First-principles data

Crystal	Case	Method	Remark	Result
Cl–Si(100)(2×1) with one Si–Cl bond per dimer atom	-	PBEsol ΔSCF on r²SCAN+rVV10 geometries	-	BE(Si 2p3/2) relative to E_vac for interior atoms ~6 Å beneath the surface (single-line experimental calibration) 105.01 eV
amorphous SiO2 with 4.1 OH per nm²	Si atom (in Cl3Si2; bonded to 3 Cl and Si) of the adsorbed product of the step O-H* + (O)2Si(SiCl3)Cl* → (O)3Si(SiCl3)* + HCl (earlier: Si2Cl6 binds at O-H and loses Cl as HCl, then the grafted group loses Cl as HCl to another O-H; SiCl3 = trichlorosilyl), coverage 0.69 per nm²	HSE06 ΔSCF on r²SCAN+rVV10 geometries	its lab check passed, but had no case like this; one small patch, and a learned potential made the glass; the surface is metastable, as it has a lower form; the product may have lower forms	binding energy Eb of the silicon 2p3/2 level with respect to the vacuum level of the surface without adsorbates (calibrated to one measured line) 108.69 eV; Si 2p3/2 relative binding energy (substrate line set to zero) -0.22 eV